Calculations on Y4Rh3Pt9 [No. 223] with r2SCAN yield a V/N of 16.9 Å3/atom. With HSE06, we obtain for MgInAsTe [No. 160] a computed bandgap of 0.89 eV. Calculations on MnCo3NiAl5 [R3m] with r2SCAN yield a density ρ of 5.85 g cm⁻³, a signed distance to the hull of all other phases (positive above) of 41 meV/atom, an E_coh of 4.49 eV per atom and a DOS at EF of 0.26 per eV per atom. Calculations on the Hf2ReRh(331) surface [No. 225] with r2SCAN yield a vacuum work function of 4.10 eV. Calculations on Li2HfAl [No. 216] with r2SCAN yield a density ρ of 5.21 g cm⁻³, a signed distance to the hull of all other phases (positive above) of 324 meV/atom, an E_coh of 3.19 eV per atom and a DOS at EF of 0.64 per eV per atom. Calculations on Ti8Ga5C4 [No. 187] with r2SCAN yield a density ρ of 5.45 g cm⁻³, an E_coh of 5.62 eV per atom and a DOS at EF of 0.342 per eV per atom. Calculations on Li2Mg3BeIn2Te8 [P1] with r2SCAN+rVV10 yield a net spin moment of 0.00 μB/atom. With r2SCAN, we obtain for V2Mo4N7 [No. 193] a largest site-resolved magnetic moment of 0.99 μB, a spontaneous magnetization of 0.00 T, an abs(P(EF)) of 0.00 % and a lowest energy among non-FM spin configurations, referenced to FM of -82 meV per magnetic atom.